Simulation summary

According to r²SCAN+rVV10, the ScAu<sub>2</sub>Al(110) surface (#225) has a specific surface energy of 1.42 J/m².
According to r2SCAN, the Hf<sub>2</sub>PdH<sub>2</sub>(101) surface (#139) has a specific surface energy of 1.86 J/m².
At the r2SCAN level, the α-Rh<sub>2</sub>O<sub>3</sub>(01-12) surface shows a specific surface energy of 1.59 J/m².
According to r²SCAN+rVV10, the ThTe(100) surface (#225) has a specific surface energy of 0.68 J/m².
At the r²SCAN+rVV10 level, the CsNbO<sub>3</sub>(110) surface (#139) shows a specific surface energy of 0.31 J/m².
At the PBE level, the rhombohedral NiS(10-10) surface (no spin) shows a specific surface energy of 0.61 J/m².
According to PBE, the (211) surface of FeBe3 (Pm-3m) has a specific surface energy of 2.65 J/m².
At the PBE level, the LuIr<sub>3</sub>(111) surface (#221) shows a specific surface energy of 1.84 J/m².